DFT results

DFT-PBEsol predicts that Cd$_4$ZnHgSe$_6$ (space group Cm) has a formation enthalpy of -0.5 eV per atom.
WC predicts that Mg$_2$Zn$_2$Se$_3$Te (space group Cm) (remark: doubtful: it includes the strain energy of another functional's geometry) has a formation enthalpy of -0.7 eV per atom.
DFT-PBEsol predicts that LaFe2SbAs (space group Cmcm) has a formation enthalpy of -0.5 eV per atom.
DFT-PBEsol predicts that HfZrNb$_2$Si$_2$ (space group I4mm) has a formation enthalpy of -0.8 eV per atom.
SOGGA11 gives Si5Se7 (space group C2/m) a formation enthalpy of 0.0 eV per atom.
DFT-PBEsol gives AgGaZn$_5$ (space group P4/mmm) a formation enthalpy of 0.1 eV per atom.
AM05 predicts that Pb$_3$S$_2$Te (space group P$\bar{3}$m1) has a formation enthalpy of -0.4 eV per atom.
DFT-r2SCAN predicts that Ti$_3$Ag (space group Pm$\bar{3}$n) has a formation enthalpy of 0.0 eV per atom.
PBEsol+D3(BJ) predicts that AgHgPSe$_4$ (space group Pc) (remark: doubtful: it includes the strain energy of another functional's geometry) has a formation enthalpy of -0.1 eV per atom.
r²SCAN+D4 predicts that InGaAl4Te6 (space group Cm) has a formation enthalpy of -0.4 eV per atom.
DFT-PBEsol predicts that NaIrTe$_2$ (space group R3m) (remark: doubtful: two programs disagree under PBEsol) has a formation enthalpy of -0.4 eV per atom.
DFT-r2SCAN predicts that PbCd$_3$Te$_4$ (space group Cm) has a formation enthalpy of -0.5 eV per atom.
MS2 predicts that Ba2Ag2Bi2Se5S (space group Pm) (remark: doubtful: it includes the strain energy of another functional's geometry) has a formation enthalpy of -0.9 eV per atom.
BLYP predicts that RuPtRhAl$_3$ (space group Amm2) has a formation enthalpy of -0.8 eV per atom.
PET-MAD-S 1.6 (machine-learned potential) predicts that Sn$_2$Ge$_3$Se$_6$ (space group C2) has a formation enthalpy of -0.3 eV per atom.
DFT-PBEsol predicts that Zn$_3$SSe$_2$ (space group Cc) has a formation enthalpy of -0.7 eV per atom.
DFT (LDA) gives SrK$_2$SiS$_3$Se (space group P1) (remark: doubtful: it includes the strain energy of another functional's geometry) a formation enthalpy of -1.4 eV per atom.
DFT-HSE06 gives Sc3Ru2Tl (space group P4/mmm) a formation enthalpy of -0.7 eV per atom.
DFT-PBEsol gives Nb$_2$GaAl$_3$ (space group R$\bar{3}$m) a formation enthalpy of -0.3 eV per atom.
rev-vdW-DF2 gives Li$_2$ZnSiSe$_2$S$_2$ (space group C2) a formation enthalpy of -1.0 eV per atom.
DFT (LDA) predicts that scheelite-type BaWO4 (space group I41/a) (started as C2/c) has a formation enthalpy of -2.9 eV per atom. As measured, BaWO4 (I41/a) has a formation enthalpy of -402 kcal/mol (298 K).
MACE-MPA-0 (machine-learned potential) gives Zr$_4$NiSi (space group I422) a formation enthalpy of -0.5 eV per atom.
DFT-PBEsol predicts that Mg2Si3GeO10 (space group P-1) has a formation enthalpy of -2.6 eV per atom.
DFT-HSE06 predicts that Ni$_3$Ag$_2$Bi (space group P$\bar{6}$m2) has a formation enthalpy of 0.3 eV per atom.